Calculated properties

r2SCAN predicts that a (001) slab of Ta₄InTe₄Se₄ (F4̄3m) (11.2 Å slab) has a density of states within about 0.2 eV of the Fermi energy of 0.388 states/eV per atom. HSE06 predicts that an isolated sheet of germanium carbide has a conduction band minimum below the vacuum level of 2.39 eV. PBEsol gives the (10-10) surface of Ti2Ga (P63/mmc) (11.6 Å film) a surface formation energy of 2.35 J/m^2. PBEsol gives a (111) film of CuNi3 (about 8 Å thick) a work function Φ of 5.22 eV. PBEsol gives W2Cr5 (C2/m) a bulk elastic modulus of 286 GPa. PBEsol predicts that a neutral interstitial nitrogen atom in CoNiSi₄ (Pmmn) (24 atoms per supercell) has a density of states within about 0.4 eV of the Fermi energy of 0.176 states/eV per atom. PBEsol predicts that a neutral mercury vacancy defect in stannite Cu₂HgGeS₄ (biaxially strained by +1.5% in the (001) plane, cell of 32 atoms) has an avg. 1NN radial relaxation around the defect (+ outward, − inward) of -0.174 Å and a max. displacement of host atoms of 0.183 Å. PBE+D3(BJ) predicts that ordered Hf₀.₅Zr₀.₅Cl₄ (P2) (remark: doubtful) has an electron effective mass m* of 6.01 mₑ. PBEsol gives a sulfur-on-nitrogen substitution in zinc-blende gallium nitride (site fraction 1/16) an a of 4.563 Å, a ⟨d⟩ from the doped site to its 4 NNs of 2.293 Å and a lattice volume change on a per-atom basis of 4.516 %. PBE predicts that a (010) slab of MnWSi₂ (Amm2) (9.0 Å slab) (remark: doubtful) has a work function Φ of 4.56 eV. rev-vdW-DF2 gives an isolated sheet of CdI2-type hafnium disulfide (2-layer stack) a conduction band minimum below the vacuum level of 5.39 eV. r2SCAN+rVV10 predicts that a (100) slab of MgSc₂Ga₂ (P4/mbm) (3.6 Å slab) (remark: doubtful: it includes the strain energy of another functional's geometry) has a surface formation energy of 1.65 J/m^2.